Computed values

At the GGA-PBEsol level, Ni5V [C2/m, #12] shows a density of states within about 0.2 eV of the Fermi level of 1.040 states/eV per atom, a shear modulus (Hill average) of 105.5 GPa, a Young's modulus (Hill average) of 275.9 GPa, a Poisson's ratio (Hill average) of 0.308, a longitudinal speed of sound in a polycrystal of 6.506 km/s and a transverse speed of sound in a polycrystal of 3.427 km/s. At the r²SCAN level, a film, in (10-10) orientation, of NbP3Ta2 (film thickness ca. 10 Å, Miller–Bravais indices {11-20} in the hexagonal parent, W substitution at the outermost Ta positions) shows a density of states within about 0.2 eV of the Fermi level of 0.573 states/eV per atom. At the r²SCAN level, the (1 1 0) face of Ni5PdPt4 [P4/mmm, #123] (7.6 Å thick film) shows a density of states within about 0.2 eV of the Fermi level of 1.008 states/eV per atom, a spin polarisation near the Fermi level of -60.03 % and a largest spin moment on one atom of 1.132 μB. At the GGA-PBEsol level, the (1 0 1) face of CCo4Fe2Ge2 [I4/mmm, #139] (16.5 Å thick film) shows a density of states within about 0.2 eV of the Fermi level of 0.958 states/eV per atom, a spin polarisation near the Fermi level of -13.20 % and a largest spin moment on one atom of 2.053 μB. At the GGA-PBEsol level, a film, in (100) orientation, of Hf2Mg3N6Ti (thickness: approx. 13 Å, indexing: ordered cell, substitution: Mn for outermost Mg) shows a density of states within about 0.2 eV of the Fermi level of 0.267 states/eV per atom, a spin polarisation near the Fermi level of -18.01 % and a largest spin moment on one atom of 3.348 μB. At the r2SCAN+rVV10 level, the (110) surface of Ni2AgCu5 [Pmm2] (10.4 Å film) shows a density of states within about 0.2 eV of the Fermi level of 0.546 states/eV per atom. At the optPBE-vdW level, a nanosheet of 1T'-tungsten ditelluride [P21/m, #11] (thickness of 3 layers) shows a density of states within about 0.2 eV of the Fermi level of 0.186 states/eV per atom. According to r2SCAN+D3(BJ)-ATM, the (1 0 0) face of As2Pd8Sn [P-1, #2] (13.4 Å thick film) has a density of states within about 0.2 eV of the Fermi level of 0.409 states/eV per atom. According to GGA-PBEsol, the (1 1 1) face of BCa2Rh6 [Fm-3m, #225] (18.7 Å thick film) has a density of states within about 0.2 eV of the Fermi level of 0.766 states/eV per atom. At the HSE12 level, Hf4ZrC2N3 [C2/m] shows a density of states within about 0.2 eV of the Fermi level of 0.181 states/eV per atom. According to WC, Nb4Ti [C2/m, #12] has a density of states within about 0.2 eV of the Fermi level of 1.498 states/eV per atom. At the GGA-PBEsol level, a film, in (10-11) orientation, of Fe3GeSn (thickness: approx. 8 Å, indexing: ordered cell, substitution: Co for outermost Fe) shows a density of states within about 0.2 eV of the Fermi level of 0.724 states/eV per atom, a spin polarisation near the Fermi level of -4.07 % and a largest spin moment on one atom of 2.061 μB. At the r²SCAN level, the (1 0 1) face of Fe2Ni2PdPt [P4/mmm, #123] (7.7 Å thick film) shows a density of states within about 0.2 eV of the Fermi level of 0.802 states/eV per atom, a spin polarisation near the Fermi level of -55.07 % and a largest spin moment on one atom of 3.254 μB. At the GGA-PBEsol level, the (11-20) face of C3W4 [R-3m, #166] (4.5 Å thick film) shows a density of states within about 0.2 eV of the Fermi level of 0.664 states/eV per atom. At the r2SCAN+SOC level, the (0 1 0) face of Pt6Rh2Ru [C2/m, #12] (3.9 Å thick film) shows a density of states within about 0.2 eV of the Fermi level of 1.628 states/eV per atom. At the GGA-PBEsol level, the (1 0 0) face of AgPRuSr [P4/nmm, #129] (4.0 Å thick film) shows a density of states within about 0.2 eV of the Fermi level of 0.602 states/eV per atom.